Q: What does DFT (r2SCAN) give for Cu2Zn3 [P-3m1] (on the lattice of Cu2Al3)?
A: The basal-plane ρe-ph at 300 K is 9.499 μΩ·cm, the phonon-limited resistivity along the c axis at 300 K is 10.54 μΩ·cm, the electron-phonon coupling constant λ is 0.628 and the electronic mean free path ℓ at 300 K is 8.711 nm.
Measurements on unstrained Cu0.4Zn0.6 (alloy, γ, I-43m) find a resistivity of 12 μΩ cm (298 K, approximate, read from composition curve).

Q: What does DFT (r2SCAN) give for SrMgCu2Si2 [P-3m1]?
A: The basal-plane ρe-ph at 300 K is 15.08 μΩ·cm, the phonon-limited resistivity along the c axis at 300 K is 29.93 μΩ·cm, the electron-phonon coupling constant λ is 0.381 and the electronic mean free path ℓ at 300 K is 8.974 nm.

Q: What does DFT (r2SCAN) give for HfZrSi [P63/mmc]?
A: The basal-plane ρe-ph at 300 K is 60.63 μΩ·cm, the phonon-limited resistivity along the c axis at 300 K is 17.95 μΩ·cm, the electron-phonon coupling constant λ is 0.198 and the electronic mean free path ℓ at 300 K is 10.48 nm.

Q: What does DFT (r2SCAN) give for Mg2ScCu [P4mm]?
A: The basal-plane ρe-ph at 300 K is 10.42 μΩ·cm, the phonon-limited resistivity along the c axis at 300 K is 12.53 μΩ·cm, the electron-phonon coupling constant λ is 0.284 and the electronic mean free path ℓ at 300 K is 10.71 nm.

Q: What does DFT (r2SCAN) give for CaPdZnGa2 [I-4m2]?
A: The basal-plane ρe-ph at 300 K is 18.77 μΩ·cm, the phonon-limited resistivity along the c axis at 300 K is 18.62 μΩ·cm, the electron-phonon coupling constant λ is 0.613 and the electronic mean free path ℓ at 300 K is 5.781 nm.

Q: What does DFT (r2SCAN) give for Mg4LaAl3 [P4/mmm]?
A: The basal-plane ρe-ph at 300 K is 11.30 μΩ·cm, the phonon-limited resistivity along the c axis at 300 K is 24.43 μΩ·cm, the electron-phonon coupling constant λ is 0.238 and the electronic mean free path ℓ at 300 K is 15.49 nm.

Q: What does DFT-PBEsol give for TaNbN2 [P31m]?
A: The basal-plane ρe-ph at 300 K is 19.39 μΩ·cm, the phonon-limited resistivity along the c axis at 300 K is 16.00 μΩ·cm, the electron-phonon coupling constant λ is 0.115 and the electronic mean free path ℓ at 300 K is 27.39 nm.

Q: What does DFT (r2SCAN) give for ZrInAl2 [P4/mmm]?
A: The basal-plane ρe-ph at 300 K is 16.41 μΩ·cm, the phonon-limited resistivity along the c axis at 300 K is 14.15 μΩ·cm, the electron-phonon coupling constant λ is 0.550 and the electronic mean free path ℓ at 300 K is 6.915 nm.

Q: What does DFT (r2SCAN) give for BaScCu2Ge2 [P-3m1] (on the lattice of BaYCu2Ge2)?
A: The basal-plane ρe-ph at 300 K is 34.40 μΩ·cm, the phonon-limited resistivity along the c axis at 300 K is 78.34 μΩ·cm, the electron-phonon coupling constant λ is 0.430 and the electronic mean free path ℓ at 300 K is 7.572 nm.

Task: estimate the DFT (r2SCAN) result for Mo5Nb3 [P4/mmm].
Answer: basal-plane ρe-ph at 300 K 4.030 μΩ·cm, phonon-limited resistivity along the c axis at 300 K 5.441 μΩ·cm, electron-phonon coupling constant λ 0.211 and electronic mean free path ℓ at 300 K 21.18 nm

Task: estimate the DFT-PBEsol result for Ag2Cu5Al [I4/mmm] (on the lattice of Ag2Zn5Al).
Answer: basal-plane ρe-ph at 300 K 7.483 μΩ·cm, phonon-limited resistivity along the c axis at 300 K 7.977 μΩ·cm, electron-phonon coupling constant λ 0.337 and electronic mean free path ℓ at 300 K 13.09 nm

Task: estimate the DFT (r2SCAN) result for AlB2-type VB2 [P6/mmm].
Answer: basal-plane ρe-ph at 300 K 9.181 μΩ·cm, phonon-limited resistivity along the c axis at 300 K 6.423 μΩ·cm, electron-phonon coupling constant λ 0.314 and electronic mean free path ℓ at 300 K 9.533 nm
Measurements on VB2 (P6/mmm) find a resistivity of 23 μΩ cm (298 K) and a resistivity of 13 μΩ cm.

Q: What does DFT (r2SCAN) give for hR24-WB3 [R-3m]?
A: The basal-plane ρe-ph at 300 K is 15.65 μΩ·cm, the phonon-limited resistivity along the c axis at 300 K is 13.84 μΩ·cm, the electron-phonon coupling constant λ is 0.197 and the electronic mean free path ℓ at 300 K is 22.86 nm.

Task: estimate the DFT (r2SCAN) result for CaIrGaSi [R3m].
Answer: basal-plane ρe-ph at 300 K 18.20 μΩ·cm, phonon-limited resistivity along the c axis at 300 K 43.00 μΩ·cm, electron-phonon coupling constant λ 0.581 and electronic mean free path ℓ at 300 K 5.629 nm

Task: estimate the DFT (r2SCAN) result for TiCuGa2 [P4/mmm].
Answer: basal-plane ρe-ph at 300 K 14.66 μΩ·cm, phonon-limited resistivity along the c axis at 300 K 10.06 μΩ·cm, electron-phonon coupling constant λ 0.219 and electronic mean free path ℓ at 300 K 11.85 nm

Task: estimate the DFT (r2SCAN) result for SrMgCu [P4/nmm].
Answer: basal-plane ρe-ph at 300 K 12.47 μΩ·cm, phonon-limited resistivity along the c axis at 300 K 37.70 μΩ·cm, electron-phonon coupling constant λ 0.369 and electronic mean free path ℓ at 300 K 9.579 nm

Task: estimate the DFT-PBEsol result for Mo2NiSi2 [P4/mbm] (remark: doubtful).
Answer: basal-plane ρe-ph at 300 K 108.2 μΩ·cm, phonon-limited resistivity along the c axis at 300 K 64.41 μΩ·cm, electron-phonon coupling constant λ 0.342 and electronic mean free path ℓ at 300 K 3.151 nm

Q: What does DFT (r2SCAN) give for Sc2SiSe [R-3m]?
A: The basal-plane ρe-ph at 300 K is 21.04 μΩ·cm, the phonon-limited resistivity along the c axis at 300 K is 26.05 μΩ·cm, the electron-phonon coupling constant λ is 0.134 and the electronic mean free path ℓ at 300 K is 19.09 nm.

Task: estimate the DFT (r2SCAN) result for Y2MgAl [P4/mmm].
Answer: basal-plane ρe-ph at 300 K 35.46 μΩ·cm, phonon-limited resistivity along the c axis at 300 K 31.80 μΩ·cm, electron-phonon coupling constant λ 0.258 and electronic mean free path ℓ at 300 K 7.853 nm

Task: estimate the DFT-PBEsol result for IrRh2 [I4/mmm].
Answer: basal-plane ρe-ph at 300 K 4.834 μΩ·cm, phonon-limited resistivity along the c axis at 300 K 5.854 μΩ·cm, electron-phonon coupling constant λ 0.372 and electronic mean free path ℓ at 300 K 8.344 nm

Q: What does DFT (r2SCAN) give for Sc2As [P-62m] (remark: doubtful)?
A: The basal-plane ρe-ph at 300 K is 218.0 μΩ·cm, the phonon-limited resistivity along the c axis at 300 K is 96.12 μΩ·cm, the electron-phonon coupling constant λ is 0.755 and the electronic mean free path ℓ at 300 K is 1.456 nm.

Q: What does DFT-PBEsol give for BaSrAgGe [R3m] (remark: doubtful)?
A: The basal-plane ρe-ph at 300 K is 115.3 μΩ·cm, the phonon-limited resistivity along the c axis at 300 K is 412.1 μΩ·cm, the electron-phonon coupling constant λ is 0.542 and the electronic mean free path ℓ at 300 K is 2.581 nm.

Task: estimate the DFT (r2SCAN) result for ScAlSi [P-62m].
Answer: basal-plane ρe-ph at 300 K 76.33 μΩ·cm, phonon-limited resistivity along the c axis at 300 K 45.81 μΩ·cm, electron-phonon coupling constant λ 0.423 and electronic mean free path ℓ at 300 K 5.628 nm

Q: What does DFT-PBEsol give for TaV2N3 [P63mc] (remark: doubtful)?
A: The basal-plane ρe-ph at 300 K is 122.5 μΩ·cm, the phonon-limited resistivity along the c axis at 300 K is 199.8 μΩ·cm, the electron-phonon coupling constant λ is 0.574 and the electronic mean free path ℓ at 300 K is 2.330 nm.